{"formula": "MgSnAsP", "sg": "Cc", "xc": "DFT-r2SCAN", "shear modulus μ [GPa]": 27, "Young modulus [GPa]": 71}